First-principles data

compound & symmetry & case & functional & remark & substitution energy E_sub [eV] \\
\hline
Ag₃PSe₄ & Pmn2₁ & Au substitutional on P (Au_{P}), on 1 of 4 sublattice sites & GGA-PBEsol & - & 1.62 \\
TaS₄ & C2/c & Se substitutional on S (Se_{S}) (site 4 of 4), on 1 of 32 sublattice sites & HSE06+D3(BJ) & doubtful: it includes the strain energy of another functional's geometry & 0.33 \\
ZnBi₂O₄ & C2/m & Pb substitutional on Bi (Pb_{Bi}), on 1 of 8 sublattice sites & GGA-PBEsol & doubtful: the cell's symmetry or starting geometry may have kept it from a lower structure & 1.29 \\
FeGa & R-3m & Mg substituting for Fe (site 1 of 3), 1 in 13 & MACE-MPA-0 (machine-learned potential) & - & 1.30 \\
CoPtZn₂ & Fm3̄m & Cu substitutional on Zn (Cu_{Zn}), on 1 of 16 sublattice sites & MACE-MPA-0 (machine-learned potential) & - & 0.63 \\
ScRu2RhGa4 & R-3m & Al substituting for Ga (next to 6 Ga, 3 Rh, 4 Ru and 1 Sc), 1 in 16 & GGA-PBEsol & - & -0.58 \\
CrPt₆Au & P4/mmm & Ga substitutional on Au (Ga_{Au}), on 1 of 4 sublattice sites & GGA-PBEsol & - & -1.80 \\
ordered In₀.₂₅Ga₀.₇₅As₀.₅Sb₀.₅ & C2 & Al substitutional on In (Al_{In}), on 1 of 4 sublattice sites & r²SCAN+rVV10 & doubtful: it includes the strain energy of another functional's geometry & -0.28 \\
Cu₂ZnSnS₄ & Pmn2₁ & Cd substitutional on Zn (Cd_{Zn}), on 1 of 4 sublattice sites & GGA-PBEsol & - & 0.43 \\
Ca₃Pt₆PdB₂ & C2/m & Cu substitutional on Pt (Cu_{Pt}), on 1 of 18 sublattice sites & GGA-PBEsol & - & 1.02 \\
YScCS & P63mc & Si substituting for C, 1 in 8 & r²SCAN+D3(BJ)-ATM & - & 1.54 \\
MgHgZn2S4 & I-42m & Sb substituting for S, 1 in 16 & r²SCAN+D3(BJ) & doubtful & 3.09 \\
CaLaCuTe3 & Cmcm & Li substituting for Cu, 1 in 6 & HSE & doubtful: it includes the strain energy of another functional's geometry & -1.19 \\
La₄Ti₃O₁₂ & R3̄ & Pd substitutional on Ti (Pd_{Ti}) (site 1 of 2), on 1 of 6 sublattice sites & HSE & - & 9.07 \\
Cs₂NbOCl₅ & I4mm & Br substitutional on Cl (Br_{Cl}) (site 1 of 2), on 1 of 20 sublattice sites & r²SCAN & - & 0.42 \\
BaTeS₃ & Pnma & Sr substitutional on Ba (Sr_{Ba}), on 1 of 8 sublattice sites & r²SCAN & - & 0.51 \\
ordered HgS₀.₇₅Se₀.₂₅ & P3m1 & Te substitutional on Se (Te_{Se}) (site 2 of 2), on 1 of 6 sublattice sites & GGA-PBEsol & - & 0.30 \\
LuVO4 & Cmcm & Ta substituting for V, 1 in 6 & HSE & doubtful: it includes the strain energy of another functional's geometry & -0.80 \\
MgCd2Hg2Te5 & F222 & Sb substituting for Te (next to 4 Hg), 1 in 15 & r²SCAN & - & 1.13 \\
IrP₂ & P2₁/c & Fe substitutional on Ir (Fe_{Ir}), on 1 of 12 sublattice sites & GGA-PBEsol & - & 1.04 \\
LaGa₆Al & P4/mmm & Sn substitutional on Ga (Sn_{Ga}) (next to 2 Al and 3 Ga), on 1 of 24 sublattice sites & PET-OMat-S (machine-learned potential) & - & 0.49 \\
B2 VRu & Pm3̄m & Al substitutional on vanadium (Al_{V}), on 1 of 16 sublattice sites & r²SCAN & - & -1.92 \\
stannite Cu₂ZnGeS₄ & - & Sn substitutional on Zn (Sn_{Zn}), on 1 of 4 sublattice sites & r²SCAN & - & 2.35 \\
Pt & I4/mmm & Rh at a substitutional site (Rh_{Pt}), on 1 of 32 sublattice sites & HSE & doubtful: it includes the strain energy of another functional's geometry & 0.08 \\